Calculated properties

W(CO)₆ on an a-SiO₂ surface with an OH density of 4.1 nm⁻², 0.69 intact molecules per nm² | ωB97M-V//r2SCAN+rVV10 (remark: the same calculation in r2SCAN+rVV10 missed its lab check; one small patch, and a learned potential made the glass; the surface is metastable, as it has a lower form) | electronic adsorption energy ΔE_ads, exothermic negative: -0.79 eV
monoclinic zirconium(IV) oxide, pair made of an oxygen-site vacancy and carbon substituting for oxygen (VO–CO), charge -1, spin 1/2, on the O site with 4 Zr at a mean 2.21 Å and the O site with 3 Zr at a mean 2.09 Å, about C1 symmetry, nucleus: Zr with 7 O at 2.06 to 2.28 Å, 3.39 Å from the atom with the most spin | r2SCAN on HSE06 geometries (remark: hardly checked against measurements for such a metal; much of the isotropic part may be the PAW potential's error; the isotropic part is numerically unsure by about 3 MHz; the orbital term is left out, and may be large; the isotropic part lacks core polarization; in a test radical the isotropic part was over 25% off the all-electron value) | ⁹¹Zr isotropic hyperfine coupling constant: -8.74 MHz
InGaZnO₄ in the amorphous phase, O atom (bonded to 1 In, 1 Ga and 1 Zn; 2.80 Å from the defect) at interstitial H (charge +1; as a hydroxyl; nearest metals Zn at 2.2 Å, Ga at 2.3 Å, In at 2.4 Å, In at 2.6 Å and Zn at 2.7 Å) | DFT-r2SCAN (remark: such values missed their lab check; a learned potential made the glass) | C_Q(¹⁷O): 5.90 MHz | η (EFG): 0.41
CHCCHCHC* fragmentation step giving CCHCHC* + CH* on an Co(0001) slab | RPBE//rev-vdW-DF2 | energy barrier for the surface reaction from the adsorbed initial state: 1.33 eV
amorphous In-Ga-Zn-O (In:Ga:Zn = 1:3:2), Ga atom (bonded to 4 O at 1.80 to 1.89 Å) (the 3rd highest in coupling of 4 such), defect-free, melt-quenched sample 4 | HSE06 on r2SCAN geometries (remark: such values missed their lab check; a learned potential made the glass) | C_Q(⁷¹Ga): -19.2 MHz
the reaction MoCl5(g) + 13/2 SiH2Cl2(g) → MoSi2(s) + 9/2 SiCl4(g) + 13/2 H2(g) | rev-vdW-DF2 (remark: this method missed its lab check, putting depositions too far uphill) | reaction energy (electronic): -5.01 eV | ΔG at 200 °C with each gas at 1 bar: -6.18 eV | ΔG at 300 °C with each gas at 1 bar: -6.37 eV | ΔG at 400 °C with each gas at 1 bar: -6.57 eV
AlEt3 adsorbed on amorphous HfO2 with 6.7 OH per nm², 0.84 intact molecules per nm² | HSE06-D3//r2SCAN+rVV10 (remark: not checked against measurements; one small patch, and a learned potential made the glass; counts from the monomer, though the vapour can be largely dimers) | electronic adsorption energy ΔE_ads, exothermic negative: -2.13 eV
the aqueous equilibrium [In(HO2)(H2O)5]²⁺ ⇌ [In(HO2)(OH)(H2O)4]⁺ + H⁺, ligand, in any protonation state: peroxide | ωB97M-V/C-PCM//B3LYP-D4 with no outer waters and a literature proton hydration energy (remark: the same calculation in ωB97M-V/SMD missed its lab check) | pK_a at 25 °C: -6.0
freestanding (210)-oriented brookite (Pbca) TiO₂ film 5 cation layers thick, Miller indices referred to a 9.2 × 5.4 × 5.1 Å cell, clean surface | one-shot HSE06 on r2SCAN+rVV10 orbitals and geometries (remark: not checked against measurements; the k-mesh can miss a band edge) | ionisation potential averaged over the two faces: 8.22 eV
bare NiSi (010) substrate (Pnma axes, b < a, c), O atom (in C2F3O; bonded to C, and to Si of the surface) of reacted CF3COOH (split into OH (on Si) and C2F3O (on Ni and Si)), adsorbate coverage of 0.89 per nm² | RPBE ΔSCF on r2SCAN+rVV10 geometries (remark: not checked against measurements; the thin slab distorts; the surface is metastable, as it has a lower form; other products may be lower) | chemical shift of the oxygen 1s binding energy relative to oxygen bonded to carbon in CF₃COOH vapour, corrected by adding the work function of the adsorbate-free surface: -3.46 eV
gas-phase reaction Ru(chd)(CO)2 + SiH3OH → RuH(OSiH3)(chd)(CO)2, second reactant: a molecular model of a lone silanol, in its smallest model; surface modeled: silica; chd: 1,3-cyclohexadiene | transition-state theory with Eckart tunneling on PBE0-D3(BJ)//ωB97X-D3(BJ) (remark: not checked against measurements) | log₁₀ of the rate coefficient in cm³ molecule⁻¹ s⁻¹ at 100 °C in the high-pressure limit: -26.5 | log₁₀ of the rate coefficient in cm³ molecule⁻¹ s⁻¹ at 200 °C in the high-pressure limit: -24.2 | log₁₀ of the rate coefficient in cm³ molecule⁻¹ s⁻¹ at 300 °C in the high-pressure limit: -22.7 | log₁₀ of the rate coefficient in cm³ molecule⁻¹ s⁻¹ at 400 °C in the high-pressure limit: -21.5
single Mo adatom at a close-packed Mo(110) step with Ti occupying half of the edge sites in alternation | transition-state theory on PBEsol (remark: the same calculation in r2SCAN+rVV10 missed its lab check on barriers; the adatom is metastable, as it's lower once it enters or rearranges the surface; the added element's arrangement is assumed) | Γ_hop per path on the terrace at 25 °C: 1.9 s⁻¹ | Γ_hop per path on the terrace at 100 °C: 500 s⁻¹ | Γ_hop per path on the terrace at 250 °C: 290000 s⁻¹ | Γ_hop per path on the terrace at 400 °C: 9.6e+06 s⁻¹
lone Fe atom on a substrate-free pristine 1T-SnS₂ single layer, TS for passing through the sheet | r2SCAN+rVV10 | deformation energy of the sheet: 3.30 eV
the reaction Al(acac)I* → Al(acac)* + I* on Al/Ir-terminated IrAl(110), acac: acetylacetonate | rev-vdW-DF2 (remark: this method missed its lab check; DFT didn't follow the whole path) | energy barrier for the surface reaction from the adsorbed initial state: 0.16 eV
reaction Zr(N(CH3)2)4* + H* → Zr(N(CH3)2)3* + HN(CH3)2* on Si-terminated ZrSi2(021) (axes c < a < b) | harmonic transition-state theory on rev-vdW-DF2 (remark: this method missed its lab check on barriers; the saddle is only one stage's, and another may be higher; a much lower path may exist; DFT didn't follow the whole path) | log10 of the site-normalized forward rate constant in s⁻¹ at unit coverages, 200 °C: -0.4 | log10 of the site-normalized forward rate constant in s⁻¹ at unit coverages, 300 °C: 2.2 | log10 of the site-normalized forward rate constant in s⁻¹ at unit coverages, 400 °C: 4.0 | log10(k_rev/s⁻¹) at 300 °C, per site at unit coverages: 1.5
CH₂C* on the Mo/N-terminated β-Mo₂N(001) surface | RPBE//rev-vdW-DF2 (remark: the same calculation in rev-vdW-DF2 missed its lab check) | formation energy referenced to gas-phase CH₄ and H₂: 1.98 eV